1. the reaction Pt(CH2CHCH2)2* → Pt(CH2CHCH2)* + CH2CHCH2* on Si-terminated PtSi(011) (axes b < a < c) precovered with 15.8 Si per nm², 1.58 nm² cell: rev-vdW-DF2 (remark: the barrier may be far too high, as the path may not begin at the reactant's lowest pose; the surface itself rearranges; the search may have missed a lower arrangement of the layer) stretched Pt-C bond length in the TS geometry (bond breaking) 2.46 Å, ν_imag of the transition state (magnitude, slab frozen) 20 cm⁻¹, Q_ads^TS (Bader, net) -1.97 e, ΔZPE‡ (forward) -0.01 eV